Calculated properties

Calculations on SrLa2Al2Ge4 (P1, triclinic) (P1 site ordering) with r²SCAN yield a density of 5.540 g/cm³, a mean distance to the nearest neighbour of 2.731 Å, a lattice constant a of 6.363 Å, a lattice constant b of 8.466 Å and a lattice constant c of 9.068 Å.